hexagonal CdTe(10-10) (CdTe termination above CdTe) was studied in r2SCAN+rVV10, where its outer atoms move out from slab middle (Cd) equals -0.71 Å and its outer atoms move out from slab middle (Te) equals 0.25 Å. Y<sub>6</sub>Bi<sub>2</sub>SbTe<sub>3</sub>(11-2) (C2/m) (Y<sub>6</sub>Bi<sub>2</sub>SbTe<sub>3</sub> termination above Y<sub>6</sub>Bi<sub>2</sub>SbTe<sub>3</sub>) was studied in r2SCAN+rVV10, where its outer atoms move out from slab middle (Te) equals 0.15 Å, its outer atoms move out from slab middle (Bi) equals 0.29 Å and its outer atoms move out from slab middle (Sb) equals 0.18 Å. BaB<sub>6</sub>(100) (Pm-3m) (half a layer of Ba termination above B) was studied in DFT (r2SCAN), where its outer atoms move out from slab middle (Ba) equals -0.05 Å. Mg<sub>2</sub>TaN<sub>3</sub>(111) (C2/m) (MgTaN<sub>2</sub> termination above N) was studied in DFT (r2SCAN), where its outer atoms move out from slab middle (N) equals 0.07 Å, its outer atoms move out from slab middle (Ta) equals -0.20 Å and its outer atoms move out from slab middle (Mg) equals -0.04 Å. Within DFT (r2SCAN), rock-salt HgSe(110) (half a layer of HgSe termination above HgSe) is found to have an outer atoms move out from slab middle (Hg) of -0.31 Å and an outer atoms move out from slab middle (Se) of -0.15 Å. TaSe<sub>4</sub>(100) (P4/mcc) (Se termination above Se and Ta) was studied in DFT (r2SCAN), where its outer atoms move out from slab middle (Se) equals -0.06 Å. Within DFT (r2SCAN), Ti<sub>2</sub>Pd<sub>2</sub>InBi(001) (I-42d) (half a layer of Pd termination above Ti<sub>2</sub>InBi) is found to have an outer atoms move out from slab middle (Pd) of -0.27 Å. The (110) surface of Ta2MoO6 (C2/m) (ending in O over O and Ta) was studied in DFT (r2SCAN), where its outer atoms move out from slab middle (O) equals -0.05 Å. SrFeCoGe<sub>2</sub>(001) (I-4m2) (half a layer of Sr termination above Ge) was studied in DFT (r2SCAN), where its outer atoms move out from slab middle (Sr) equals -0.23 Å. Within DFT (r2SCAN), the (111) surface plane of Rh3TmC (Pm-3m, cubic) (terminated by a half-occupied layer of C over TmRh3) is found to have an outer atoms move out from slab middle (C) of -0.28 Å. Within DFT (r2SCAN), MgPt<sub>5</sub>P(001) (P4/mmm) (half a layer of P termination above 2 Pt) is found to have an outer atoms move out from slab middle (P) of -0.39 Å. Ba<sub>3</sub>SiO(001) (Pnma) (2 Ba termination above Ba) was studied in r2SCAN+rVV10, where its outer atoms move out from slab middle (Ba) equals -0.22 Å. Ti<sub>4</sub>Ta<sub>2</sub>C<sub>5</sub>(001) (C2/m) (half a layer of C termination above Ti<sub>2</sub>Ta) was studied in DFT (r2SCAN), where its outer atoms move out from slab middle (C) equals -0.19 Å. The (130) surface of YTi4N6 (Cmcm) (ending in half a plane of YN over N) was studied in DFT (r2SCAN), where its outer atoms move out from slab middle (N) equals 0.06 Å and its outer atoms move out from slab middle (Y) equals -0.03 Å. Within DFT (r2SCAN), Sc<sub>5</sub>SeS<sub>5</sub>(010) (C2/m) (Sc<sub>5</sub>SeS<sub>5</sub> termination above Sc<sub>5</sub>SeS<sub>5</sub>) is found to have an outer atoms move out from slab middle (Se) of 0.28 Å. tetragonal β-Bi<sub>2</sub>O<sub>3</sub>(100) (O termination above Bi and O) was studied in DFT (r2SCAN), where its outer atoms move out from slab middle (O) equals -0.08 Å. Sr<sub>9</sub>Sn<sub>3</sub>O<sub>2</sub>(10-10) (P-3m1) (half a layer of Sr termination above SrSnO, 2 Sr and SrSn) was studied in DFT (r2SCAN), where its outer atoms move out from slab middle (Sr) equals 0.37 Å. Sr<sub>2</sub>MnReO<sub>6</sub> double perovskite(010) (O termination above O) was studied in DFT (r2SCAN), where its outer atoms move out from slab middle (O) equals -0.26 Å. ZrSn<sub>2</sub>(010) (Fddd) (Sn termination above Zr) was studied in DFT (r2SCAN), where its outer atoms move out from slab middle (Sn) equals -0.08 Å. SrSi<sub>6</sub>(110) (Cmcm) (2 Si termination above Sr) was studied in DFT (r2SCAN), where its outer atoms move out from slab middle (Si) equals -0.52 Å. Within DFT (r2SCAN), the (101) surface of ZrTiAs (I4/mmm) (ending in half a plane of Ti over Zr) is found to have an outer atoms move out from slab middle (Ti) of -0.11 Å. SnGeO<sub>3</sub>(0001) (R-3) (Sn termination above 3 O) was studied in r2SCAN+rVV10, where its outer atoms move out from slab middle (Sn) equals 0.01 Å. Within DFT (r2SCAN), hexagonal WSi<sub>2</sub>(0001) (P6<sub>2</sub>22) (WSi<sub>2</sub> termination above WSi<sub>2</sub>) is found to have an outer atoms move out from slab middle (W) of -0.21 Å and an outer atoms move out from slab middle (Si) of 0.06 Å. The (110) surface of Rh2MoO6 (P42/mnm) (ending in O (out of 3 O) over 2 O (out of 3 O) and Rh4Mo2O6) was studied in DFT (r2SCAN), where its outer atoms move out from slab middle (O) equals 0.04 Å. Sc<sub>2</sub>InSe(10-10) (P6<sub>3</sub>/mmc) (In (out of Sc<sub>2</sub>In) termination above 2 Sc (out of Sc<sub>2</sub>In) and 2 Se) was studied in DFT (r2SCAN), where its outer atoms move out from slab middle (In) equals -1.07 Å. Within DFT (r2SCAN), Ag<sub>5</sub>(PO<sub>4</sub>)Te(101) (P4/nmm) (2 O termination above O) is found to have an outer atoms move out from slab middle (O) of -0.12 Å. Within DFT (r2SCAN), Ni<sub>2</sub>Pt<sub>7</sub>(0001) (P-31m) (3 Pt termination above Ni<sub>2</sub>Pt) is found to have an outer atoms move out from slab middle (Pt) of -0.03 Å. LiIO<sub>4</sub>(10-1) (P2<sub>1</sub>/c) (half a layer of O termination above half a layer of O, O, O, I, 2 Li, I, O, O, 2 O, 2 O and O) was studied in DFT (r2SCAN), where its outer atoms move out from slab middle (O) equals 0.11 Å. Within DFT (r2SCAN), the (10-11) surface of Ti10Si7 (P-31m) (ending in Ti over Si) is found to have an outer atoms move out from slab middle (Ti) of -0.23 Å. Within DFT (r2SCAN), MnRu(110) (Pm-3m) (MnRu termination above MnRu) is found to have an outer atoms move out from slab middle (Mn) of 0.10 Å and an outer atoms move out from slab middle (Ru) of -0.16 Å. Chevrel-phase Mo<sub>3</sub>S<sub>4</sub>(10-11) (S termination above MoS) was studied in DFT (r2SCAN), where its outer atoms move out from slab middle (S) equals -0.01 Å. The (010) surface of RbH2PO3 (P21/c) (ending in half a plane of H over O (out of H2O), RbO, P, O, 2 H (out of H2O), O, half a plane of H and RbO) was studied in DFT (r2SCAN), where its outer atoms move out from slab middle (H) equals 0.09 Å.